First-principles data

| Compound | Space group | System | Theory | Remark | Substitutional energy [eV] |
|---|---|---|---|---|---|
| fluorite-type cobalt disilicide | No. 225 | Ni_{Co}, 1/8 substitution | MACE-MPA-0 (machine-learned potential) | - | 0.15 |
| ordered Ge0.875Si0.125 | No. 31 | Al_{Si}, 1/4 substitution | r²SCAN | - | 0.13 |
| MoHfSi2C4 | No. 156 | Fe_{Mo}, 1/4 substitution | r²SCAN | - | 0.50 |
| Mg4P2Se | P4/mmm | Te substituting for Se, 1 in 4 | GGA-PBE | doubtful: it includes the strain energy of another functional's geometry | 1.42 |
| GaSc2N3 | No. 164 | Cd_{Ga}, 1/4 substitution | GGA-PBEsol | - | 2.87 |
| Sc2PCl3 | No. 123 | Pb_{Sc}, 1/8 substitution | GGA-PBE | doubtful: it includes the strain energy of another functional's geometry | 4.18 |
| In2PAs | P-4m2 | S substituting for As, 1 in 8 | r²SCAN | - | 0.24 |
| ReSnS3Se | No. 156 | W_{Sn}, 1/4 substitution | vdW-DF-cx | doubtful: it includes the strain energy of another functional's geometry | -1.18 |
| C54 Al2Ru | - | Hg_{Al}, 1/16 substitution | LAK | doubtful: it includes the strain energy of another functional's geometry | 3.88 |
| Ga3InSeS3 | No. 156 | As_{Se}, 1/4 substitution | LDA | doubtful: it includes the strain energy of another functional's geometry | 1.66 |
| BiAg2O3 | No. 7 | Hg_{Ag} (site 1 of 4), 1/8 substitution | GGA-PBEsol | - | -0.21 |
| ScIn3O6 | R3 | La substituting for In (site 1 of 3), 1 in 9 | GGA-PBE | - | -4.26 |